Calculated properties

crystal; case; functional; remark; infrared intensity (per cell, field normal to the surface) [km/mol]
α-cristobalite SiO2(101) with 4.9 single silanols per nm²; "band of the rock of CH3 bonded to Al (mixed with the motion of the slab's own bonds; antisymmetric Al-O stretch of O bonded to two Al and C; the lower in wavenumber of 2 such; 6 modes per cell) at the reacting site after the step O-SiMe3* + [AlMe2(OiPr)]2 → O-Al2Me3(OiPr)2* + SiMe4 (earlier: SiMe3(NMe2) binds at O-H and loses NMe2 as HNMe2), 1.6 nm² cell"; rev-vdW-DF2; "not checked against measurements; the product may have lower forms; less sure, as it couples to atoms that were held"; 21